Compound	Symmetry	System	Method	Result
tetragonal Fe2 Nb1 Ti3	P4/mmm	-	MACE-MPA-0 (machine-learned potential)	elastic modulus C44 68.41 GPa; VRH Poisson's ratio 0.357; longitudinal wave speed c_L in a polycrystal 5.965 km s⁻¹; polycrystalline transverse sound velocity 2.810 km s⁻¹; Debye temperature from elastic constants 385.8 K
cubic Pt1 Rh1 V6	Pm-3	Fe on the Rh site, 1 out of 4	vdW-DF-cx	DOS within ~0.4 eV of E_F 1.111 states/eV per atom